Computed values

We ran hybrid DFT (HSE06) on RbAuCdS2 [Pcca] and found that its formation energy is -0.81 eV atom⁻¹. When O6 Ra2 Ta1 Tl1 [Fm-3m] is calculated with HSE12s, the calculated bandgap energy is 3.99 eV. When substitutional Be on the Ge site in Cu2 Ge1 S3 [Imm2] (substitution level 1/5) is calculated with DFT (PBEsol), the average DOS within approximately ±0.4 eV of the Fermi level is 0.295 states/eV per atom. When Mn1 Se3 V1 [Pm] is calculated with DFT (r2SCAN), the largest local magnetic moment (spin contribution) is 3.798 Bohr magnetons.